| Formula | Space group | Functional | Electrons per atom (filled shells, Co 3d) | Band centre from the valence band top (filled shells, Co 3d) [eV] | Electrons per atom (filled shells, O 2p) | Band centre from the valence band top (filled shells, O 2p) [eV] |
|---|---|---|---|---|---|---|
| Ca3Co2O6 (calcium cobalt oxide) | C2/c, #15 | r2SCAN+U | 7.0 | -3.38 | 5.2 | -2.54 |